Simulation summary

Compound  Space group  Theory  Remark  Result
calcite-type VBO3  R-3c  r²SCAN+U  -  average electron effective mass 3.00 m0
La6PTe5  C2/m  r²SCAN+rVV10  -  B0 61 GPa
CaV₂O₅  Pmmn  r²SCAN+U  -  spacing between the uppermost valence band and the next one of like spin 0.00 eV
LuCu₄Al₈  I4/mmm  r2SCAN  -  real dielectric function ε1(633 nm) -5.6; imaginary part of the dielectric function at 633 nm 34
Ti₂Ni₂Cu₂InAl  P4̄m2  r2SCAN  -  formation energy -0.39 eV atom⁻¹
dicobalt germanide (Co₂Ge)  P4/nmm  r2SCAN  -  DOS at EF 0.70 per eV per atom
Ca₃Pd₇Zn₂  R3̄m  r2SCAN  metallic, and in good metals electrons carry most of the heat  electronic contribution to the thermal conductivity at 300 K (Wiedemann–Franz law) 42 W/m-K; B/G 2.65; longitudinal acoustic velocity 4.60 km s⁻¹; shear wave velocity 2.30 km s⁻¹; vm 2.58 km s⁻¹; Debye temperature 292 K; amorphous limit of the lattice thermal conductivity 0.74 W/m-K
K₂SnSi₆O₁₅  P1̄  r2SCAN  -  K 3p PDOS per atom integrated over occupied states 6.0; band center ε_3p − E_VBM of occupied K states -11.09 eV; Sn 5s PDOS per atom integrated over occupied states 0.6; band center ε_5s − E_VBM of occupied Sn states -6.78 eV; Sn 5p PDOS per atom integrated over occupied states 0.9; band center ε_5p − E_VBM of occupied Sn states -4.17 eV
CaZn₂Sn₂  C2/m  r2SCAN  -  imaginary part of the dielectric constant due to interband transitions at 0.5 eV 9.8; imaginary part of the dielectric constant due to interband transitions at 0.75 eV 23; imaginary part of the dielectric constant due to interband transitions at 1 eV 24; imaginary part of the dielectric constant due to interband transitions at 1.25 eV 34; imaginary part of the dielectric constant due to interband transitions at 1.5 eV 43; imaginary part of the dielectric constant due to interband transitions at 2 eV 33
KNaReH₉  Pnma  r2SCAN  -  energy above the hull (EAH) 0.0 meV atom⁻¹; crystal binding energy relative to isolated atoms 2.86 eV atom⁻¹; ρ_calc 3.45 g cm⁻³; DFT+SOC formation energy -0.308 eV atom⁻¹
Y₂Ir₄AlGe₃  P4̄m2  r2SCAN  -  ωp 3.91 eV; rms band velocity at the Fermi level 4.08 ×10⁵ m/s; figure of merit ρ0λ 14.8 ×10⁻¹⁶ Ω m²; lowest plasma frequency ωp 2.89 eV; largest principal value of ωp 4.33 eV; resistivity × MFP along the best axis 12.8 ×10⁻¹⁶ Ω m²
La2CuPuS5  Cmc21  r2SCAN  -  dNN(Cu–S) 2.27 angstrom; dNN(Pu–S) 2.73 angstrom; dNN(La–S) 2.93 angstrom